DFT results

Calculations on Se on Si's site next to a vacancy of Si in diamond cubic Si (space group Fd-3m) (charge +1, spin 1/2, about Cs symmetry, nucleus: Si with 4 Si at 2.36 Å, 3.81 Å from the atom with the most spin) with PBEsol on HSE06 geometries yield an integrated spin magnetization in the atom's Voronoi volume of 0.034 electrons. With r2SCAN on HSE06 geometries, we obtain for the Ta interstitial (Ta(i)) in 4H-CSi (4H polytype, charge 0, spin 1/2, about C3v symmetry, nucleus: Si with 4 C at 1.86 to 2.00 Å and 1 Ta at 2.47 Å, 2.47 Å from the atom with the most spin, mean of 3 alike) an integrated spin magnetization in the atom's Voronoi volume of 0.048 electrons.